formula & symmetry & functional & remark & result \\
\hline
sodium magnesium tin telluride Na$_{2}$MgSnTe$_{4}$ & Pc, No. 7 & HSE06 & - & theoretical band gap 1.54 eV \\
Sr$_{2}$TiO$_{3}$(TeO$_{3}$) & R3, No. 146 & r2SCAN with independent particles and HSE06's gap, where absorption reaches 1 per μm & by direct transitions alone, 0.45 eV above the indirect gap & photon energy at which absorption reaches 1 per μm 4.16 eV \\